Computed values

Formula, Case, Functional, Remark, Result
non-crystalline In–Ga–Zn oxide with [In]:[Ga]:[Zn] = 5:1:6, "O atom (bonded to 1 In, 1 Ga and 2 Zn; 3.44 Å from the defect) at an O vacancy holding two H (charge 0; as two H on metals; the missing O was bonded to 4 Zn; nearest metals Zn at 1.9 Å, Zn at 1.9 Å, Zn at 1.9 Å, Zn at 2.2 Å and Ga at 3.5 Å)", HSE06 on r2SCAN geometries, such values missed their lab check; a learned potential made the glass, NQCC C_Q for ¹⁷O -1.31 MHz
amorphous In-Ga-Zn oxide (In:Ga:Zn = 3:2:1), "O atom (bonded to 2 In, 1 Ga and 1 Zn; 3.02 Å from the defect) at interstitial H (charge -1; as H on metal; nearest metals In at 1.9 Å, In at 2.2 Å, In at 2.7 Å, In at 2.8 Å and Ga at 2.9 Å)", LAK on r2SCAN geometries, such values missed their lab check; a learned potential made the glass; usually not the lowest form at this charge, NQCC C_Q for ¹⁷O 3.49 MHz
amorphous Ga-Zn oxide (Ga:Zn = 5:1), "O atom (bonded to 2 Ga and 1 Zn; 2.58 Å from the defect) at an O vacancy holding one H (charge +1; as H on metal; the missing O was bonded to 3 Ga; nearest metals Ga at 1.6 Å, Ga at 1.9 Å, Ga at 2.3 Å, Ga at 3.2 Å and Ga at 3.6 Å)", r2SCAN, such values missed their lab check; a learned potential made the glass; includes a lasting rearrangement of the glass, NQCC C_Q for ¹⁷O -3.38 MHz; ηQ 0.82
non-crystalline In–Ga–Zn oxide with [In]:[Ga]:[Zn] = 1:4:1, "O atom (neighbours Ga at 1.85 Å (which has 4 O), Ga at 1.95 Å (5 O), In at 2.10 Å (5 O); 2.66 Å from the defect) at an O vacancy (charge 0; the missing O was bonded to 3 In and 1 Ga; nearest metals Ga at 1.6 Å, In at 1.8 Å, In at 2.6 Å, In at 2.7 Å and Ga at 3.2 Å)", LAK on r2SCAN geometries, such values missed their lab check; a learned potential made the glass, NQCC C_Q for ¹⁷O 2.74 MHz; ηQ 0.38
low-density a-InGaZnO4 (ρ = 5.24 g/cm³), "O atom (bonded to 1 In and 2 Ga; 3.63 Å from the defect) at interstitial H (charge -1; as a hydroxyl; nearest metals Zn at 2.6 Å, In at 2.7 Å, Ga at 3.4 Å, Ga at 3.5 Å and Zn at 3.6 Å)", r2SCAN, "such values missed their lab check; a learned potential made the glass; metals trap two of the electrons, and in HSE06 such forms are almost never as stable as charge +1; includes a lasting rearrangement of the glass", NQCC C_Q for ¹⁷O 4.65 MHz; ηQ 0.20
non-crystalline In-Ga oxide of metal composition In:Ga = 1:2, "O atom (bonded to 2 In and 2 Ga; 3.86 Å from the defect) at interstitial H (charge +1; as a hydroxyl; nearest metals Ga at 2.2 Å, Ga at 2.4 Å, Ga at 2.7 Å, Ga at 2.7 Å and Ga at 2.8 Å)", HSE06 on r2SCAN geometries, such values missed their lab check; a learned potential made the glass; includes a lasting rearrangement of the glass, NQCC C_Q for ¹⁷O -2.76 MHz
amorphous In-Ga-Zn oxide (In:Ga:Zn = 2:1:1), "O atom (bonded to 2 In and 1 Ga; 3.70 Å from the defect) at interstitial H (charge -1; as H on metal; nearest metals In at 1.8 Å, In at 1.9 Å, Zn at 2.7 Å, Zn at 3.0 Å and In at 3.2 Å)", LAK on r2SCAN geometries, such values missed their lab check; a learned potential made the glass; usually not the lowest form at this charge, NQCC C_Q for ¹⁷O 3.34 MHz
non-crystalline In-Ga oxide of metal composition In:Ga = 2:1, "O atom (bonded to 3 In and 1 Ga; 3.24 Å from the defect) at interstitial H (charge +1; as a hydroxyl; nearest metals In at 2.3 Å, In at 2.5 Å, In at 2.8 Å, In at 2.8 Å and In at 2.8 Å)", r2SCAN, such values missed their lab check; a learned potential made the glass, NQCC C_Q for ¹⁷O -2.39 MHz; ηQ 0.70
amorphous Ga-Zn oxide (Ga:Zn = 2:1), "O atom (bonded to 1 Ga and 2 Zn; 3.09 Å from the defect) at interstitial H (charge -1; as a hydroxyl; nearest metals Ga at 2.4 Å, Ga at 2.4 Å, Ga at 2.6 Å, Ga at 2.9 Å and Ga at 3.0 Å)", r2SCAN, such values missed their lab check; a learned potential made the glass; metals trap two of the electrons; includes a lasting rearrangement of the glass, NQCC C_Q for ¹⁷O 5.16 MHz; ηQ 0.78
non-crystalline Ga-Zn oxide of metal composition Ga:Zn = 1:1, "O atom (bonded to 2 Ga and 2 Zn at 1.88 to 2.30 Å), no defects, quench #4", r2SCAN with semicore states, such values missed their lab check; a learned potential made the glass, NQCC C_Q for ¹⁷O -2.81 MHz
amorphous In-Ga-Zn oxide (In:Ga:Zn = 1:2:1), "O atom (neighbours Zn at 1.86 Å (which has 4 O), Zn at 1.93 Å (4 O), In at 2.08 Å (4 O); 2.63 Å from the defect) at an O vacancy holding one H (charge -1; as H on metal; the missing O was bonded to 1 In, 1 Ga and 1 Zn; nearest metals Ga at 1.6 Å, Zn at 1.7 Å, In at 2.5 Å, Zn at 3.2 Å and Ga at 3.2 Å)", r2SCAN, "such values missed their lab check; a learned potential made the glass; metals trap two of the electrons, and in HSE06 such forms are almost never as stable as charge +1", NQCC C_Q for ¹⁷O 4.47 MHz; ηQ 0.27
non-crystalline In–Ga–Zn oxide with [In]:[Ga]:[Zn] = 1:1:2, "O atom (bonded to 2 In, 1 Ga and 1 Zn; 3.03 Å from the defect) at an O vacancy holding two H (charge +2; as one H on metal and a hydroxyl; the missing O was bonded to 1 In, 1 Ga and 2 Zn; nearest metals Zn at 2.0 Å, Zn at 2.0 Å, In at 2.2 Å, Ga at 2.4 Å and Zn at 3.4 Å)", LAK on r2SCAN geometries, "such values missed their lab check; a learned potential made the glass; the sign means little, as η is near 1", NQCC C_Q for ¹⁷O -2.37 MHz
non-crystalline In–Ga–Zn oxide with [In]:[Ga]:[Zn] = 4:1:1, "O atom (bonded to 4 In; 2.99 Å from the defect) at an O vacancy with one H 3.5 Å away (charge -1; as H on metal; the missing O was bonded to 2 In and 1 Ga; the metals nearest to the vacant site are In at 1.7 Å, In at 1.8 Å, In at 2.1 Å, In at 3.0 Å and In at 3.6 Å)", HSE06 on r2SCAN geometries, "such values missed their lab check; a learned potential made the glass; it may ionize in a larger cell; metals trap two of the electrons, and in HSE06 such forms are almost never as stable as charge +1", NQCC C_Q for ¹⁷O 2.19 MHz
am-In2O3, "O atom (bonded to 4 In at 2.02 to 2.33 Å), no defects, quench #5", r2SCAN with semicore states, "such values missed their lab check; a learned potential made the glass; the sign means little, as η is near 1", NQCC C_Q for ¹⁷O -1.83 MHz
non-crystalline In–Ga–Zn oxide with [In]:[Ga]:[Zn] = 2:3:1, "O atom (bonded to 1 In, 2 Ga and 1 Zn; 3.07 Å from the defect) at an O vacancy holding two H (charge +2; as one H on metal and a hydroxyl; the missing O was bonded to 1 In and 2 Ga; nearest metals Ga at 1.9 Å, In at 1.9 Å, Ga at 3.1 Å, Ga at 3.2 Å and Ga at 3.6 Å)", HSE06 on r2SCAN geometries, such values missed their lab check; a learned potential made the glass; includes a lasting rearrangement of the glass, NQCC C_Q for ¹⁷O 3.80 MHz
non-crystalline In–Ga–Zn oxide with [In]:[Ga]:[Zn] = 1:3:6, "O atom (of a hydroxyl; neighbours Ga at 1.96 Å (which has 5 O), Zn at 2.00 Å (4 O); H at 0.976 Å; 0.98 Å from the defect) at interstitial H (charge +1; as a hydroxyl; nearest metals Ga at 2.4 Å, Zn at 2.6 Å, Zn at 2.6 Å, Ga at 2.8 Å and Zn at 3.1 Å)", HSE06 on r2SCAN geometries, such values missed their lab check; a learned potential made the glass, NQCC C_Q for ¹⁷O -5.87 MHz; ηQ 0.55